Formula & Space group & Case & measured & Functional & Remark & Heat of formation [eV per atom] \\
\hline
InTe & P6$_3$/mmc & - & InTe (I4/mcm): formation enthalpy = -17.2 kcal/mol (298 K) & PBEsol & - & -0.27 \\
PbTi$_2$HfO$_6$ & P4/mmm & - & - & rSCAN & doubtful: it includes the strain energy of another functional's geometry & -2.63 \\
PbCdS$_2$ & P3m1 & - & - & MACE-MPA-0 (machine-learned potential) & doubtful: it includes the strain energy of another functional's geometry & -0.48 \\
Os2FeSn & Fm-3m & - & - & LDA & - & 0.46 \\
ordered In$_{0.375}$Al$_{0.625}$Sb & Cm & - & - & r2SCAN & doubtful: it includes the strain energy of another functional's geometry & -0.25 \\
Au$_2$Ta$_2$P$_3$Cl$_3$ & Amm2 & - & - & LDA & doubtful: it includes the strain energy of another functional's geometry & -0.49 \\
NbSiCSn & Pmm2 & - & - & PBE & - & 0.55 \\
Ir2Pd4Ge2Si & Pm & - & - & PET-OMat-S (machine-learned potential) & - & -0.43 \\
SnPbSeTe & R3m & - & - & r2SCAN+rVV10+SOC & doubtful: it includes the strain energy of another functional's geometry & -0.39 \\
In3Ga4AlN8 & Pm & - & - & PBE+D3 & doubtful: it includes the strain energy of another functional's geometry & -0.41 \\
ZrSSe & P3m1 & - & - & PBE+D3(BJ) & - & -1.50 \\
ordered W$_{0.25}$Mo$_{0.75}$S$_{1.5}$Se$_{0.5}$ & Pm & - & - & optB86b-vdW & doubtful: it includes the strain energy of another functional's geometry & -0.94 \\
Sb$_3$GaAs$_4$ & R3m & - & - & PBE+D3(BJ) & doubtful: it includes the strain energy of another functional's geometry & 0.16 \\
Ru$_2$Co$_3$AgAl$_6$ & P$\bar{3}$m1 & - & - & PET-OMat-S (machine-learned potential) & - & -0.49 \\
RuFe$_3$Sn$_4$ & R3 & - & - & TPSS & doubtful: it includes the strain energy of another functional's geometry & 0.07 \\
Ta$_2$Se$_5$ & C2/m & - & - & r2SCAN & - & -0.54 \\
ZnSnO$_3$ & R32 & - & - & PBEsol & - & -1.61 \\
CuBiO2 & P4mm & - & - & PBE & - & -0.68 \\
ordered Hf$_{0.5}$Zr$_{0.25}$Ti$_{0.25}$N & Cm & - & - & PBE & - & -1.69 \\
SbB$_2$P$_3$ & P3m1 & - & - & r2SCAN & doubtful: it includes the strain energy of another functional's geometry & -0.08 \\
Tm$_2$VCo$_5$B$_2$ & P4/mbm & - & - & PBE & - & -0.35 \\
Pd$_6$Ge$_2$Si & P$\bar{6}$2m & P-62m order with 42% unlike pairs & - & LDA & doubtful: it includes the strain energy of another functional's geometry & -0.59 \\
LiAgNb$_2$O$_6$ & R3 & - & - & WC & - & -2.29 \\
K2WBr3I3 & R3m & - & - & RPBE & doubtful: it includes the strain energy of another functional's geometry & -0.78 \\